Simulation summary

- fluorinated monoclinic HfO2(001), with 7.6 bridging F per nm², surface Hf atom (bonded to 4 O and 2 F, and to O of the adsorbate; 1.0 Å below the adsorbate-free surface's top heavy atom; one of 2 alike) beside reacted Si(OEt)4 (split into C6H15O3Si (on Hf and O) and C2H5O (on Hf)), coverage 0.95 per nm²: PBEsol ΔSCF on r2SCAN+rVV10 geometries (remark: its lab check passed, but had no case like this; one of several forms of this termination; the surface is metastable, as it has a lower form; its calibration, in a metal, may not carry over; other products may be lower; less sure for a transition metal in a compound) BE(Hf 4f7/2) relative to E_vac of the surface prior to adsorption (single-line experimental calibration) 22.35 eV
- bare amorphous InGaZnO4, band of the symmetric C-H stretch of CH3 bonded to Ga (one mode per cell) at the reacting site after the step AlMe2* → AlMe* + Me* (earlier: AlMe3 monomer dissociates at its bond to Me), 1.2 nm² cell: r2SCAN+rVV10 (remark: such values missed their lab check in r2SCAN+rVV10; one small patch, and a learned potential made the glass; the product may have lower forms) harmonic frequency 3025 1/cm, Morse-estimated fundamental ν01 2897 1/cm, harmonic freq. (deuterated, H → D) 2169 1/cm